crystal & symmetry & case & method & remark & surface energy [J/m2] \\
\hline
V₃W₃N₄(110) slab & P4mm & d_slab = 4.1 Å & PET-MAD-S 1.6 (machine-learned potential) & - & 1.7 \\
Sc₂Pt₂In(101) slab & P4/mbm & d_slab = 12.1 Å & BEEF-vdW & doubtful: it includes the strain energy of another functional's geometry & 1.3 \\